## AlNi8Gd2Ge (Immm, no. 71)
PET-OMat-S (machine-learned potential) results
bulk modulus K: 134 GPa

## ZnAu2SiS4 (I-4, no. 82)
mTASK results
CBM effective mass: 0.21 m₀

## Au3Ni5 (I-4m2)
HSE12s results
remark: doubtful: the cell isn't fully relaxed
calculated bandgap energy: 0.0 eV

## In5PdY3 (P-62m, no. 189), +1.5% uniaxial strain along [1-100], other dimensions held
optPBE-vdW results
near-Fermi-level density of states (DOS, window half-width ≈ 0.2 eV): 0.352 states/eV per atom

## NbCr3Al2C2 (P3m1), -3% biaxial strain in the (0001) plane, other dimensions held
hybrid DFT (HSE06) results
E_strained − E_unstrained: 34.80 meV/atom
average in-plane stress (tensile positive): -17.01 GPa

## cubic VSrO3 (Pm-3m, no. 221), +4.5% shear strain between [110] and [001]
DFT-PBEsol results
remark: doubtful: the k-mesh, or the interpolation on it, may be too coarse
spin polarization P close to the Fermi level: 13.67 %
largest on-site spin moment: 0.293 Bohr magnetons

## fcc argon (Fm-3m, no. 225), at 6 GPa
DFT (LDA) results
calculated minimum direct energy gap: 9.171 eV
experimental value: Ar (solid, Fm-3m) at ambient pressure: band gap 14.16 eV (4.2 K, exciton absorption series limit)

## SbS (P-3m1, no. 164)
r2SCAN+D3(BJ) results
remark: doubtful
lattice constant c: 22.66 Å

## UIr2Ge2 (I4/mmm), +2% biaxial strain in the (001) plane
HSEsol results
remark: not the ground state
near-Fermi-level density of states (DOS, window half-width ≈ 0.2 eV): 0.318 states/eV per atom
spin polarization P close to the Fermi level: 5.23 %
largest on-site spin moment: 2.125 Bohr magnetons

## BiSe2 (P-1), at 3 GPa
HSE12+SOC results
calculated bandgap energy: 0.4 eV

## C14H24Ge2 (C2/m, no. 12)
rVV10 results
remark: doubtful
orientationally averaged effective hole mass (harmonic average): 2.605 m₀

## ErZrCo2 (Fm-3m), +1.5% biaxial strain in the (110) plane
DFT-PBEsol results
largest on-site spin moment: 2.603 Bohr magnetons
average in-plane stress (tensile positive): 2.594 GPa